First-principles data

[HSE06] TiLi2Cs2O4 in P-1, No. 2 (remark: without LO-TO splitting): top optical phonon = 787 cm-1
[r2SCAN] tetragonal YLiO2 (remark: without LO-TO splitting): top optical phonon = 510 cm-1
[r²SCAN+rVV10] Sb2TeS2 in P2_1/c, No. 14 (remark: without LO-TO splitting): top optical phonon = 337 cm-1
[r²SCAN+rVV10] α-SnPbF4 (remark: without LO-TO splitting): top optical phonon = 438 cm-1